[DFT (r2SCAN)] LaMg10Pd2 [Fmmm]: PDOS(EF) of lanthanum 5d orbitals per eV per atom of La = 1.79, PDOS(EF) of lanthanum 4f orbitals per eV per atom of La = 0.10, PDOS(EF) of palladium 4d orbitals per eV per atom of Pd = 0.15
[DFT (r2SCAN)] YSc3Fe8 [R3m]: PDOS(EF) of yttrium 4d orbitals per eV per atom of Y = 0.56, PDOS(EF) of scandium 3d orbitals per eV per atom of Sc = 0.78, PDOS(EF) of iron 3d orbitals per eV per atom of Fe = 0.65
[DFT (r2SCAN)] Au2HfPd [Pmmn]: PDOS(EF) of hafnium 5d orbitals per eV per atom of Hf = 0.66, PDOS(EF) of palladium 4d orbitals per eV per atom of Pd = 0.13, PDOS(EF) of gold 5d orbitals per eV per atom of Au = 0.11
[DFT (r2SCAN)] Ir4Mn3V [Pmmm]: PDOS(EF) of vanadium 3d orbitals per eV per atom of V = 0.89, PDOS(EF) of manganese 3d orbitals per eV per atom of Mn = 0.32, PDOS(EF) of iridium 5d orbitals per eV per atom of Ir = 0.49
[DFT (r2SCAN)] CoGe2Ho2 [C2/m]: PDOS(EF) of holmium 5d orbitals per eV per atom of Ho = 0.78, PDOS(EF) of cobalt 3d orbitals per eV per atom of Co = 0.70, PDOS(EF) of germanium 4s orbitals per eV per atom of Ge = 0.017, PDOS(EF) of germanium 4p orbitals per eV per atom of Ge = 0.19
[DFT (r2SCAN)] Ni6GaGe [P4/mmm]: PDOS(EF) of nickel 3d orbitals per eV per atom of Ni = 0.78, PDOS(EF) of gallium 4s orbitals per eV per atom of Ga = 0.058, PDOS(EF) of gallium 4p orbitals per eV per atom of Ga = 0.051, PDOS(EF) of germanium 4s orbitals per eV per atom of Ge = 0.009, PDOS(EF) of germanium 4p orbitals per eV per atom of Ge = 0.086
[DFT (r2SCAN)] CCuNi3 [Pm-3m]: PDOS(EF) of nickel 3d orbitals per eV per atom of Ni = 0.63, PDOS(EF) of copper 3d orbitals per eV per atom of Cu = 0.095, PDOS(EF) of carbon 2p orbitals per eV per atom of C = 0.45
[r2SCAN+U] Sr2FeZrO6 [Fm-3m]: PDOS(EF) of strontium 4d orbitals per eV per atom of Sr = 0.002, PDOS(EF) of iron 3d orbitals per eV per atom of Fe = 0.30, PDOS(EF) of zirconium 4d orbitals per eV per atom of Zr = 0.041, PDOS(EF) of oxygen 2p orbitals per eV per atom of O = 0.15
[DFT (r2SCAN)] Co8Cu [I4/mmm]: PDOS(EF) of cobalt 3d orbitals per eV per atom of Co = 0.57, PDOS(EF) of copper 3d orbitals per eV per atom of Cu = 0.15
[DFT (r2SCAN)] BiIn5Mg2 [Pbam]: PDOS(EF) of indium 5s orbitals per eV per atom of In = 0.14, PDOS(EF) of indium 5p orbitals per eV per atom of In = 0.35, PDOS(EF) of bismuth 6s orbitals per eV per atom of Bi = 0.041, PDOS(EF) of bismuth 6p orbitals per eV per atom of Bi = 0.48
[DFT (r2SCAN)] MgPd9Sc2 [P4/mmm]: PDOS(EF) of scandium 3d orbitals per eV per atom of Sc = 0.43, PDOS(EF) of palladium 4d orbitals per eV per atom of Pd = 0.71
[DFT (r2SCAN)] LaP4Ru4Y [P4/mmm]: PDOS(EF) of lanthanum 5d orbitals per eV per atom of La = 0.39, PDOS(EF) of lanthanum 4f orbitals per eV per atom of La = 0.14, PDOS(EF) of yttrium 4d orbitals per eV per atom of Y = 0.46, PDOS(EF) of ruthenium 4d orbitals per eV per atom of Ru = 0.38, PDOS(EF) of phosphorus 3p orbitals per eV per atom of P = 0.16